MnHg8O (No. 12), species: Hg, start: crystal by DFT (r2SCAN) -> energy to give off solid Hg -0.03 eV per Hg atom, mass that the first step gives off as Hg 95.8 %